Formula & Symmetry & Functional & Result \\
\hline
TaNb2Rh & P42/mmc & DFT-r2SCAN & N(E_F) 0.49 per eV per atom \\
Ca2Cu4SnAs3 & P-4m2 & DFT-r2SCAN & free-carrier plasma energy without interband screening 4.18 eV; lowest unscreened intraband plasma energy over electric-field directions 1.55 eV; lowest plasmon energy 14.55 eV; fraction of incident sunlight absorbed by an opaque specimen 49 %; daylight transmittance of a 10 nm film 38 %; width of the photon-energy range with hyperbolic dispersion 0.13 eV \\
YZn17Al & R3m & DFT-r2SCAN & volume-normalised absorption cross-section of a small spherical particle in water over 400–700 nm 7.8 μm²/μm³; volume-normalised absorption cross-section of a small spherical particle in water over 700–1350 nm 2.8 μm²/μm³ \\
Ti6SiSb2 & P-62m & DFT-r2SCAN & average QTAIM atomic volume of Ti 12.6 Å^3; average QTAIM atomic volume of Si 23.8 Å^3; average QTAIM atomic volume of Sb 30.3 Å^3 \\
BaSrBiO4 & I4mm & DFT-r2SCAN & Im ε_inter at ħω = 3 eV 1.5; Im ε_inter at ħω = 5 eV 3.6 \\
Cs2KTl3Br6 & C2/m & DFT-HSE06 & calculated energy gap 4.15 eV \\
CoNb2Se6 & C2/m & r2SCAN+rVV10 & average QTAIM atomic volume of Co 13.2 Å^3; average QTAIM atomic volume of Nb 13.1 Å^3; average QTAIM atomic volume of Se 26.2 Å^3 \\
Pa2ZnSi3 & P-6m2 & DFT-r2SCAN & 3p orbital population per Si atom (occupied states) 2.7; centroid of the occupied Si 3p PDOS (E_F = 0) -3.69 eV \\
V2CuSb3 & P-4m2 & DFT-r2SCAN & mean atomic volume 18.4 Å³ per atom \\
SrTeSe2 & Pmn21 & r2SCAN+rVV10 & B/G 2.28; P-wave velocity V_P 3.04 km s⁻¹; transverse speed of sound 1.60 km s⁻¹; Debye-averaged speed of sound 1.79 km s⁻¹; Debye temperature T_D 169 K; minimum lattice contribution to the thermal conductivity 0.35 W/m-K \\
BaFeIrAs2 & I-4m2 & DFT-r2SCAN & mean local plus induced spin moment per Fe atom 2.9 μ_B \\
Sr2ZnTeS5 & Cmc21 & DFT-r2SCAN & electron effective mass 0.37 mₑ \\